When a C atom (bonded to 3 H and Al) of intact adsorbed AlMeCl2 on a-SiO2 (4.1 OH/nm²) (areal coverage of 0.69 per square nanometer) is calculated with PBEsol ΔSCF on r2SCAN+rVV10 geometries (remark: not checked against measurements; one small patch, and a learned potential made the glass; the surface is metastable, as it has a lower form), the core-level C 1s binding-energy shift (relative to C bonded to 3 H and Al in gaseous AlMeCl2) is -1.34 eV.